stannite-type CuZn2InS4; r²SCAN (remark: no self-trapped carrier was found); hole self-trapping energy: 0.00 eV
HfTaC in Pnma, No. 62; r²SCAN; elongation of the equilibrium shape: 1.05; flatness of the equilibrium shape: 1.06; share of the equilibrium shape on its main form of face: 34 %; mean surface energy of the equilibrium shape: 2.66 J/m²; formation energy of a 5 nm particle: -0.367 eV per atom; sphericity of the equilibrium shape: 0.95
Zr2Nb2C3 (201) surface in C2/m, No. 12; r²SCAN; surface energy: 2.36 J/m2
MgCd4S5 in P3m1, No. 156; r²SCAN; computed band gap: 1.78 eV
Ba3In2Sn2 (001) surface in Immm, No. 71; r²SCAN; surface energy: 0.30 J/m2
TaMnGe in P-62m, No. 189; r²SCAN; mean energy of a set of vacancies: 1.47 eV
LaNbN2 in Pnma; r²SCAN; magnetic moment: 0.00 μB/atom
CaNbB4 in P6/mmm, temperature: 1600; PET-MAD; difference between the largest and the smallest expansion along the cell's axes, from 300 K to 1600 K, in dynamics under a universal potential: 2.9 10⁻⁶/K
Bi2OSe2 in P4/nmm, No. 129, carriers: holes; HSE06 with spin-orbit coupling where it matters, averaged at 300 K, over all directions; mean hole mass in HSE06: 0.17 mₑ
Lu8Y7SbO24 in P-3m1; r²SCAN0; formation energy: -3.64 eV/atom
LaNiBN in P4/nmm, No. 129; r²SCAN; magnetic moment: 0.00 μB/atom
Mg2Ga2Se4S in P-3m1, No. 164; the RPA on parting layers (on PBEsol's orbitals, with r²SCAN+rVV10's spacing and relaxation); exfoliation energy by the RPA: 13.7 meV/Å²
lanthanum manganite (001) surface in Pnma, No. 62; r²SCAN; work function: 4.15 eV
Ni2ScSbO6 in R3, (11-20) surface; r²SCAN+U+rVV10 (remark: from the mean of two faces 0.3 eV apart); semilocal electron affinity: 3.95 eV; semilocal ionisation energy: 7.41 eV
NdSb3Se6 in P21/m, No. 11; r²SCAN+rVV10; shear modulus: 13 GPa; Young's modulus: 35 GPa
Co4Ir3 in Immm, No. 71; r²SCAN; formation energy: 0.08 eV/atom
Sr2Ni in Pnma, No. 62; r²SCAN; mean energy of a set of vacancies: 1.30 eV
BaCoSi2 in Pmmn, No. 59; r²SCAN; bulk modulus: 77 GPa
Fe8Al3 in R-3m; r²SCAN; density: 6.58 g/cm³; energy above competing phases: 25 meV/atom; cohesive energy: 4.55 eV/atom; states at Fermi level: 0.72 per eV per atom
FeB-type lanthanum monosilicide (001) surface; r²SCAN; surface energy: 0.94 J/m2
In4Sb3P in I-42m, No. 121; r²SCAN+rVV10; shear modulus: 25 GPa; Young's modulus: 64 GPa
Ta2Pd3 in I4/mmm, No. 139; r²SCAN; volume: 15.9 Å³/atom
Y2IrGa8 (101) surface in P4/mmm, No. 123; r²SCAN; work function: 3.72 eV
Hf7IrO16 in P1, No. 1; r²SCAN (remark: the magnetic order is undecided); largest atomic moment: 0.48 μB; magnetisation: 0.04 T; lead of parallel spins over the best other order: 0.0 meV per magnetic atom